Calculated properties

compound  case  method  result
first transition state in the aqueous cleavage of the Sn-O bond of Sn(OH)3-OSi(OH)3 (a cluster model of a silicate of Sn) by F⁻  3 further explicit waters, etchant at 1 mol/L, a path on which the metal first binds the new group; at this point: Sn-F forms  B3LYP-D4/C-PCM  Sn-O distance (bond to the leaving group) 1.987 Å; magnitude of the imaginary frequency 94 cm-1; Sn-F distance (forming bond) 2.963 Å; angle between the forming bond and the bond to the leaving group 78 degrees
the second intermediate in the aqueous cleavage of the Sn-O bond of Sn(OH)3-OGa(OH)2(H2O) (a cluster model of an oxide of In, Ga, Zn or Sn, such as IGZO or ITO) by HCl  3 further explicit waters, etchant at 1 mol/L, its parts already together, a path on which the metal first binds the new group; at this point: with the bond whole and a new group other than water on the metal  B3LYP-D4/C-PCM  Sn-O distance (bond to the leaving group) 2.139 Å; Sn-Cl distance (new bond) 2.438 Å; angle between the new bond and the bond to the leaving group 91 degrees